FeCo5 in P-3m1, (10-10) surface, 13.6 Å film by HSE12s → theoretical band gap 0.00 eV
CaGe2IrMn(100) slab in I-4m2, no. 119, 6.0 Å film by DFT (r2SCAN) → work function 3.84 eV
AlTa2W(110) slab in P4/mmm, no. 123, 7.0 Å film by DFT (PBEsol) → density of states within about 0.2 eV of the Fermi level 0.718 states/eV per atom
BiSSc2 in C2/m, no. 12 by hybrid DFT (HSE06) → density of states within about 0.4 eV of the Fermi level 0.390 states/eV per atom